Simulation summary

1. Lu2Au2In (space group P4/mbm, No. 127): PBEsol (remark: not checked against measurements; the lattice has imaginary phonons at 295 K in one or more functionals) Fermi surface area summed over both spins 19.2 Å⁻², mean Fermi velocity 5.90 ×10⁵ m/s, density of states at the Fermi level 0.516 states/(eV atom)
2. Ni3Sn4 (space group C2/m, No. 12): RPBE (remark: not checked against measurements) Fermi surface area summed over both spins 21.1 Å⁻², mean Fermi velocity 6.37 ×10⁵ m/s, density of states at the Fermi level 0.425 states/(eV atom)
3. delafossite CoPtO2: r2SCAN+SOC (remark: not checked against measurements) Fermi surface area summed over both spins 13.6 Å⁻², mean Fermi velocity 9.84 ×10⁵ m/s, density of states at the Fermi level 0.0868 states/(eV atom)